At the hybrid DFT (HSE06) level, LaSb₅O₁₂ (R3̄m, rhombohedral) shows a theoretical direct gap Eg^dir of 4.95 eV.
According to DFT-PBE, BeCs₂SiS₄ (Fddd, orthorhombic) has a mass density of 2.98 g/cm³ and a cohesive energy of the solid of 3.91 eV/atom.
According to DFT (r2SCAN), Ti₃Ga₂K₂O₁₀ (R3, rhombohedral) has a mass density of 4.20 g/cm³, a signed distance to the hull of all other phases (positive above) of 88 meV per atom and a cohesive energy of the solid of 5.61 eV/atom.
According to hybrid DFT (HSE06), TlCsF₂ (R3̄m, rhombohedral) has a formation energy of -2.19 eV/atom.
According to DFT (r2SCAN), PdCs₂TeO₅ (C2/m, monoclinic) has a formation energy of -1.28 eV/atom.
At the DFT (r2SCAN) level, Au₇B (R3̄, rhombohedral) (treated as non-magnetic) shows a mean atomic volume of 16.6 Å³/atom.
At the r²SCAN+U level, TaMnO₃F (Pc, monoclinic) shows a mass density of 6.95 g/cm³ and a signed distance to the hull of all other phases (positive above) of 24 meV per atom.
According to HSEsol, SnPbCs₂I₆ (Fm3̄m, cubic) has a formation energy of -1.05 eV/atom.
According to hybrid DFT (HSE06), KAsF₄ (C2, monoclinic) has a theoretical band gap Eg of 6.22 eV.
According to DFT (r2SCAN), ZnNi₂B (Amm2, orthorhombic) has a bulk modulus K of 190 GPa.
According to DFT (r2SCAN), TcV₂Si (P4₁22, tetragonal) has a formation energy of -0.65 eV/atom.
At the DFT-PBE level, BiPd₄ (I4/m, tetragonal) shows a total magnetic moment per atom of 0.00 μ_B/atom.